First-principles data

Ni6Sc2B (Fm-3m, No. 225) | DFT (r2SCAN) | E_form -0.49 eV/atom
HfGeTe4 (Cmc21) | r2SCAN+rVV10 | B0 29 GPa
CaNi(CN)2 (R-3m) | r2SCAN+rVV10 | density ρ 2.65 g cm⁻³ | energy relative to competing phases 432 meV atom⁻¹ | E_coh per atom 5.63 eV/atom | density of states at the Fermi level 0.11 per eV per atom
Cr2Cu2Sr3O5S2 (I4/mmm, No. 139), transition: Néel | r2SCAN fit to orders, Monte Carlo | Néel point from a spin-model fit to magnetic orders 86 K
Al2Gd3C2N2 (R-3m, No. 166) | DFT (r2SCAN) | modulus of elasticity in shear 117 GPa | Young's modulus 281 GPa
LiReOs2 (Fm-3m) | DFT (r2SCAN) | net magnetization 0.00 μB/atom
Ti2Fe2La3O12 (R3, No. 146) | DFT (r2SCAN) | largest atomic magnetic moment 3.85 Bohr magnetons | magnetisation μ0M 0.00 T | FM stabilisation energy against the most favourable competing order -1 meV per magnetic atom
ZnPtMn (P6_3/mmc, No. 194) | DFT (r2SCAN) | largest atomic magnetic moment 4.07 Bohr magnetons | magnetisation μ0M 0.00 T | unsigned degree of spin polarisation at EF 0.0 % | FM stabilisation energy against the most favourable competing order -55 meV per magnetic atom
elpasolite CrNaRb2F6 | DFT-PBE | largest atomic magnetic moment 2.38 Bohr magnetons | magnetisation μ0M 0.22 T | FM stabilisation energy against the most favourable competing order 0.0 meV per magnetic atom
NS2F6B (Imm2, No. 44) | r2SCAN+D4 | mean atomic volume 15.2 Å^3/atom
α-magnesium chloride | vdW-DF-cx | calculated Eg 5.61 eV [measured: band gap 9.2 eV]
RuBaKO4 (P4/nmm, No. 129) | r2SCAN+rVV10 | density ρ 5.52 g cm⁻³ | energy relative to competing phases 10 meV atom⁻¹ | E_coh per atom 4.99 eV/atom
IrRuO4 (I4_1md, No. 109) | DFT (r2SCAN) | largest atomic magnetic moment 0.68 Bohr magnetons | magnetisation μ0M 0.00 T | unsigned degree of spin polarisation at EF 0.0 % | FM stabilisation energy against the most favourable competing order -35 meV per magnetic atom
CrZrB4 (Cmmm, No. 65) | DFT-PBE | net magnetization 0.00 μB/atom
tetragonal double perovskite WCdSr2O6 (I4/m, No. 87) | r2SCAN+rVV10 | density ρ 6.99 g cm⁻³ | energy relative to competing phases 17 meV atom⁻¹ | E_coh per atom 5.74 eV/atom
2H-tungsten ditelluride (P6_3/mmc, No. 194) | hybrid DFT (HSE06) | calculated smallest direct gap 1.35 eV